Computed values

HSE06 ΔSCF on r²SCAN+rVV10 geometries run on hydroxylated m-HfO₂(1̄11) with terminal and bridging OH coverages of 2.3 and 2.3 nm⁻², surface Hf atom (bonded to 5 O, and to O of the adsorbate; 1.5 Å below the adsorbate-free surface's top heavy atom) beside intact adsorbed HCHO, coverage 0.76 × 10¹⁴ cm⁻² (remark: its lab check passed, but had no case like this; a bond of the surface opens; less sure for a transition metal in a compound) finished: XPS chemical shift of Hf 4f7/2 from the substrate component = -0.09 eV